According to r2SCAN, CaRuInGe2 in C2/m has a volumetric mass density of 6.42 g cm⁻³, a decomposition energy ΔE_d (compound minus competing phases) of 71 meV per atom, a cohesive energy of 4.13 eV per atom and an electronic DOS g(E_F) of 0.34 per eV per atom.

According to r2SCAN, TiIn₂Ge in P4/nmm has a volumetric mass density of 6.59 g cm⁻³, a decomposition energy ΔE_d (compound minus competing phases) of 164 meV per atom, a cohesive energy of 3.51 eV per atom and an electronic DOS g(E_F) of 0.45 per eV per atom.

At the r²SCAN+rVV10 level, TiCu₄As₂P₂ in P3m1 shows a volumetric mass density of 6.21 g cm⁻³, a decomposition energy ΔE_d (compound minus competing phases) of 32 meV per atom and an electronic DOS g(E_F) of 0.38 per eV per atom.

At the r²SCAN+rVV10 level, RhVS₄ in P2₁/c shows a volumetric mass density of 4.47 g cm⁻³, a decomposition energy ΔE_d (compound minus competing phases) of 114 meV per atom, a cohesive energy of 4.57 eV per atom and an electronic DOS g(E_F) of 0.15 per eV per atom.

At the r²SCAN+rVV10 level, Sb₄Te₃ in R-3m shows a volumetric mass density of 6.24 g cm⁻³, a decomposition energy ΔE_d (compound minus competing phases) of 17 meV per atom, a cohesive energy of 2.75 eV per atom and an electronic DOS g(E_F) of 0.02 per eV per atom.

According to r2SCAN, Cu5MgO8 in P-1 has a volumetric mass density of 5.47 g cm⁻³, a decomposition energy ΔE_d (compound minus competing phases) of 11 meV per atom and a cohesive energy of 4.11 eV per atom.

At the r²SCAN+U level, GaTiO₃ in P-31m shows a volumetric mass density of 4.10 g cm⁻³ and a decomposition energy ΔE_d (compound minus competing phases) of 37 meV per atom.

At the r²SCAN+U+rVV10 level, Cs₂CuO₂ in P6/mmm shows a volumetric mass density of 3.96 g cm⁻³, a decomposition energy ΔE_d (compound minus competing phases) of 296 meV per atom and an electronic DOS g(E_F) of 0.06 per eV per atom.

According to r²SCAN+U, CoPtGa2O6 in R-3m has a volumetric mass density of 7.11 g cm⁻³, a decomposition energy ΔE_d (compound minus competing phases) of 111 meV per atom and an electronic DOS g(E_F) of 0.21 per eV per atom.

According to r2SCAN, W3Sn2 in P4/mmm has a volumetric mass density of 13.41 g cm⁻³, a decomposition energy ΔE_d (compound minus competing phases) of 340 meV per atom, a cohesive energy of 5.74 eV per atom and an electronic DOS g(E_F) of 0.91 per eV per atom.

At the r2SCAN level, InWO₃ in C2/m shows a volumetric mass density of 8.13 g cm⁻³, a decomposition energy ΔE_d (compound minus competing phases) of 25 meV per atom and a cohesive energy of 5.64 eV per atom.

At the r²SCAN+U level, LiMnMoO₄F in Cc shows a volumetric mass density of 3.61 g cm⁻³ and a decomposition energy ΔE_d (compound minus competing phases) of 39 meV per atom.

According to r²SCAN+rVV10, Hg₃AsS₄Cl in P6₃mc has a volumetric mass density of 6.43 g cm⁻³, a decomposition energy ΔE_d (compound minus competing phases) of 7 meV per atom and a cohesive energy of 2.44 eV per atom.

According to r²SCAN+U, ZrTi₂O₅ in C2/m has a volumetric mass density of 4.44 g cm⁻³ and a decomposition energy ΔE_d (compound minus competing phases) of 226 meV per atom.

At the PBEsol level, Nb₈Fe₁₅Ru in R-3m shows a volumetric mass density of 9.17 g cm⁻³, a decomposition energy ΔE_d (compound minus competing phases) of 21 meV per atom and an electronic DOS g(E_F) of 1.35 per eV per atom.

According to r2SCAN, Mn2BeSi3 in Amm2 has a volumetric mass density of 5.34 g cm⁻³, a decomposition energy ΔE_d (compound minus competing phases) of -18 meV per atom and a cohesive energy of 4.31 eV per atom.